Relaxed structures from a DFT study of Co on La's site in La2O3 (P-3m1)

They can include metastable forms, forms that only their symmetry keeps from distorting, and reference structures, such as a clean host or a free molecule. Many lattices were held, and may come from another functional. Learned potentials proposed many of the starting structures, and made any amorphous part.

A supercell with the defect (1 Co, 47 La and 72 O atoms, charge -2, net moment 2 μB), relaxed in HSE06:
120
Lattice="0 13.6321 0 11.8057 -6.816 0 0 -6.816 -12.254" pbc="T T T"
O 4.104 -6.923 -12.251
O 9.877 -10.233 -12.232
O 7.88 -6.811 -12.231
O 9.832 -3.43 -12.249
O 1.983 -3.033 -12.156
O 7.809 -0.034 -12.206
O 3.918 0.052 -12.24
O 11.549 -0.168 -12.138
La 11.799 -11.319 -10.8
La 5.873 -7.95 -10.753
La 9.815 -7.958 -10.757
La 3.923 -4.494 -10.794
La 1.936 5.742 -10.833
La 7.871 -4.567 -10.735
La 11.802 -4.54 -10.714
La 1.974 -1.099 -10.715
La 5.922 -1.136 -10.741
La 9.851 -1.132 -10.737
La 7.862 2.248 -10.737
La 3.922 2.274 -10.712
O 1.962 -5.615 -10.178
O 7.844 -9.118 -10.119
O 11.786 -9.048 -10.071
O 5.88 -5.666 -10.092
O 9.845 -5.685 -10.069
O 7.861 -2.32 -10.087
O 5.884 1.14 -10.061
O 1.961 1.208 -10.054
O 9.835 1.17 -10.07
O 0.029 4.528 -10.063
O 3.893 4.542 -10.101
O 3.957 -2.246 -10.048
O 9.76 -7.985 -8.368
O 1.962 5.79 -8.417
O 5.888 -7.948 -8.314
O 7.856 -4.567 -8.292
O 0.001 -4.519 -8.348
O 3.931 -4.53 -8.324
O 5.967 -1.152 -8.333
O 9.835 -1.12 -8.276
O 7.871 2.265 -8.288
O 11.803 -4.544 -8.219
O 1.978 -1.079 -8.212
O 3.92 2.268 -8.225
La 11.773 -9.04 -7.655
La 5.881 -5.68 -7.664
La 7.894 -2.298 -7.654
La 9.862 1.155 -7.659
La 7.832 4.536 -7.668
La 0.055 4.588 -7.658
La 3.864 4.58 -7.674
La 1.953 8.005 -7.698
La 9.834 -5.73 -7.633
La 3.971 -2.241 -7.64
La 5.9 1.104 -7.627
La 1.948 1.175 -7.535
O 11.525 -6.976 -6.254
O 1.974 3.753 -6.292
O 4.21 -0.136 -6.171
O 0.031 6.888 -6.169
O 7.84 -6.863 -6.131
O 1.978 -3.381 -6.104
O 5.915 -3.421 -6.122
O 9.809 -3.418 -6.076
O 7.881 -0.008 -6.08
O 5.911 3.386 -6.074
O 9.848 3.412 -6.117
O 3.925 6.828 -6.132
O 1.939 1.175 -4.9
La 9.826 -7.976 -4.634
La 7.871 -4.562 -4.601
La 3.944 -4.541 -4.613
La 11.731 -4.494 -4.599
La 2.006 -1.14 -4.605
La 5.929 -1.142 -4.608
La 9.835 -1.125 -4.605
La 3.98 2.258 -4.599
La 7.879 2.263 -4.601
La 1.985 5.724 -4.648
La 5.894 5.654 -4.6
La 0.016 9.124 -4.611
O 9.818 -5.716 -3.985
O 9.861 1.144 -3.952
O 3.924 4.508 -3.953
O 0.018 4.598 -4.009
O 5.904 7.932 -3.951
O 1.97 8.002 -3.961
O 3.949 -2.285 -3.947
O 7.912 -2.303 -3.938
O 5.929 1.136 -3.928
O 7.842 4.523 -3.941
O 0.039 11.402 -3.95
O 11.703 -4.467 -2.285
O 5.976 -1.174 -2.172
O 9.866 -1.133 -2.154
O 1.996 -1.026 -2.188
O 3.865 2.211 -2.178
O 7.882 2.265 -2.156
O 1.983 5.728 -2.223
O 5.874 5.657 -2.156
O 9.817 5.657 -2.193
O 0.006 9.139 -2.186
O 3.949 9.086 -2.185
O 7.892 -4.577 -2.149
Co 2.879 0.621 -1.789
La 9.927 -5.696 -1.541
La 3.971 -2.264 -1.52
La 7.916 -2.305 -1.518
La 5.908 1.095 -1.512
La 9.878 1.156 -1.51
La 0.067 4.51 -1.548
La 3.865 4.502 -1.519
La 7.863 4.535 -1.516
La 5.896 7.935 -1.509
La 1.965 7.982 -1.519
La 0.027 11.435 -1.521
O 1.969 10.282 -0.058
O 5.849 3.38 -0.006
O 0.016 6.921 -0.003
O 5.889 10.194 -0.012
